DFT results

r2SCAN+rVV10 with HSE06 band edges run on ordered CdSe0.5S0.5 in P-4m2, No. 115, F-on-S substitution (F_S), defect formation energy minimized over growth conditions (remark: further charges may be stable) finished: ΔE_f(q = +1) with the Fermi energy at the VBM = -0.33 eV, ΔE_f(q = -1) with the Fermi energy at the VBM = 3.13 eV
r2SCAN with HSE06 band edges run on YWN3 in C2/c, No. 15, N-on-W antisite (N_W) finished: number of singly occupied orbitals in the +3 charge state = 0.00, number of singly occupied orbitals in the +1 charge state = 0.00, number of singly occupied orbitals in the 0 charge state = 1, number of singly occupied orbitals in the -1 charge state = 0.00
r²SCAN run on (10-10)-oriented LaPtIn surface in P-62m, No. 189, terminated by half a plane of LaPtIn, with In beneath finished: mean in-plane tensile surface stress = 1.1 N/m
r²SCAN run on SrAu3Al2 in Pnma, No. 62, neutral vacancy on the Au sublattice (V_Au), Au-rich growth conditions, 4c site at fractional coordinates (0.28, 0.25, 0.85) finished: defect formation energy = 1.39 eV
r²SCAN run on Zr4NiP in P4/mcc, No. 124, Ni/Zr site exchange, charge: 0 finished: formation energy of a close antisite pair = 2.51 eV
r2SCAN+rVV10 run on RhPoCl in C2/m, No. 12 finished: monolayer thickness t (top to bottom atomic plane) = 2.83 Å, interlayer d-spacing of the bulk = 5.75 Å, shortest interlayer contact distance d_min = 3.68 Å
HSE06 run on c-silicon, Pt–vacancy complex (Pt_Si–V_Si) (remark: the host may rearrange around v_Si(-2)) finished: pair binding energy (energy cost of separating the pair) for Fermi level at the conduction band minimum = 3.97 eV
r2SCAN+rVV10 run on Au2Sb3Xe2F19 in P-1, No. 2 finished: shortest Sb–F distance = 1.87 Å, shortest Au–F distance = 2.05 Å, shortest Au–Xe distance = 2.62 Å